O₁₂RaRb₄U₃ (Fmm2), nonmagnetic calculation by r2SCAN+rVV10 => formation enthalpy -2.99 eV/atom
As₂K₂Ni (Cmcm) by r2SCAN+rVV10 => formation enthalpy -0.53 eV/atom
F₁₀Pb₃Sr₂ (R3̄m) by r2SCAN+rVV10 => formation enthalpy -3.26 eV/atom
HfHg (I4₁/amd) by r2SCAN => formation enthalpy 0.02 eV/atom
CoFeP₃S (P2₁) by r2SCAN => formation enthalpy -0.48 eV/atom
TlBiTeI2 (P21/m) by rev-vdW-DF2 => formation enthalpy -0.41 eV/atom
B₃Be (Ima2) by r2SCAN => formation enthalpy 0.17 eV/atom
Ag₄Si₂Sr (Cmmm) by r2SCAN => formation enthalpy -0.19 eV/atom
Cs2Cd3Se4 (Ibam) by r2SCAN+rVV10 => formation enthalpy -1.05 eV/atom
Li₂Ni₃O₆ (P1̄) by r2SCAN+U => formation enthalpy -1.30 eV/atom
CrVO4 (Cc) by PBE => formation enthalpy -2.15 eV/atom
Fr2Se2 (P-62m) by r2SCAN+rVV10 => formation enthalpy -1.07 eV/atom
ZnCr2O2Cl4 (Cm) by r2SCAN+rVV10 => formation enthalpy -1.84 eV/atom
KNiAs (P63/mmc) by r2SCAN+rVV10 => formation enthalpy -0.27 eV/atom
Cs₂O₁₂ThU₃ (R3̄m) by r2SCAN => formation enthalpy -3.26 eV/atom
CoMn2O4 (Cm) by r2SCAN+U => formation enthalpy -1.81 eV/atom
AgCuF₄K (I4̄m2) by r2SCAN+rVV10 => formation enthalpy -1.91 eV/atom
NaZn4Sb3 (R-3m) by r2SCAN => formation enthalpy -0.17 eV/atom
YPtAl (P213) by r2SCAN => formation enthalpy -1.06 eV/atom
Fe₅GaRh₂ (I4̄m2) by r2SCAN => formation enthalpy -0.23 eV/atom
MgO₆Pa₂ (P4₂/mnm) by PBE => formation enthalpy -3.37 eV/atom
N₂PtSr₃ (Pnma) by r2SCAN => formation enthalpy -0.67 eV/atom
NaHSO4·H2O (Cc) by r2SCAN => formation enthalpy -1.45 eV/atom [measured: formation enthalpy = -339.2 kcal/mol for NaHSO4(H2O) (298 K)]
TlFeO2 (Ima2) by r2SCAN+U => formation enthalpy -1.35 eV/atom